Simulation summary

## monoclinic ZrO2 (P21/c), Al on Zr's site next to Ga on Zr's site, charge -1, spin 1/2, about C1 symmetry, nucleus: Zr with 7 O at 2.05 to 2.35 Å, 4.89 Å from the atom with the most spin
PBEsol on HSE06 geometries results
remark: this charge is never the stable one; the isotropic part lacks core polarization
b(⁹¹Zr) (axial hf coupling, A∥ = a + 2b): -0.49 MHz